First-principles data

Task: estimate the PET-OMat-S (machine-learned potential) result for a nanosheet of Bi<sub>2</sub>Te<sub>2</sub>S.
Answer: enthalpy of mixing from the two-dimensional end members Bi<sub>2</sub>Te<sub>3</sub> and Bi<sub>2</sub>S<sub>3</sub> of the same structure type 27.31 meV per atom